Calculated properties

With PBEsol on HSE06 geometries, we obtain for the (Al_Mg + H_i) complex in MgO (charge +1, spin 1/2, about Cs symmetry, nucleus: Mg with 1 H at 1.91 Å and 6 O at 2.08 to 2.18 Å, 1.91 Å from the atom with the most spin) (remark: this charge is never the stable one) a quadrupole coupling eQVzz/h of ²⁵Mg of -0.77 MHz and a net spin on the atom (in its Voronoi cell) of -0.001 electrons.
With r2SCAN on HSE06 geometries, we obtain for the (B_Si + Mg_Si) complex in 4H-SiC in P63mc, hexagonal (4H polytype, charge 0, spin 3/2, on the quasi-cubic site of Si and the quasi-cubic site of Si, about C1 symmetry, nucleus: Mg with 4 C at 2.12 to 2.16 Å, part of the defect, 2.12 Å from the atom with the most spin) (remark: the ground state is unsure; the sign means little, as η is near 1) a quadrupole coupling eQVzz/h of ²⁵Mg of 2.80 MHz.
Calculations on the (Al_C + Mg_C) complex in diamond (C) (charge +1, spin 1, about C3v symmetry, nucleus: Mg with 6 C at 1.99 to 2.25 Å and 1 Al at 2.12 Å, part of the defect, 1.99 Å from the atom with the most spin) with HSE06 yield a quadrupole coupling eQVzz/h of ²⁵Mg of -11.1 MHz, a field-gradient asymmetry η of 0.00, a net spin on the atom (in its Voronoi cell) of 0.100 electrons, a net s spin on the atom (in its PAW sphere) of -0.011 electrons, a net p spin on the atom (in its PAW sphere) of 0.040 electrons and a net d spin on the atom (in its PAW sphere) of 0.037 electrons.
Calculations on Mg on Ga's site next to Si on Ga's site in beta-Ga2O3 in C2/m (charge +1, spin 1/2, on the Ga site with 4 O at a mean 1.84 Å and the Ga site with 6 O at a mean 2.00 Å, about C1 symmetry, nucleus: Mg with 6 O at 2.00 to 2.14 Å, part of the defect, 2.14 Å from the atom with the most spin) with DD-PBE0 on HSE06 geometries (remark: the sign means little, as η is near 1) yield a quadrupole coupling eQVzz/h of ²⁵Mg of 4.83 MHz.
Calculations on the (Mg_Al + Zr_Al) complex in alpha-Al2O3 (charge -1, spin 1/2, about C1 symmetry, nucleus: Mg with 6 O at 1.92 to 2.13 Å, part of the defect, 2.83 Å from the atom with the most spin) with r2SCAN on HSE06 geometries yield a quadrupole coupling eQVzz/h of ²⁵Mg of -4.47 MHz and a net spin on the atom (in its Voronoi cell) of 0.004 electrons.
With r2SCAN on HSE06 geometries, we obtain for the (Cd_Ga + Mg_Ga) complex in GaN (charge 0, spin 1, about Cs symmetry, nucleus: Mg with 4 N at 2.02 to 2.06 Å, part of the defect, 2.06 Å from the atom with the most spin) a quadrupole coupling eQVzz/h of ²⁵Mg of 6.67 MHz and a net spin on the atom (in its Voronoi cell) of 0.001 electrons.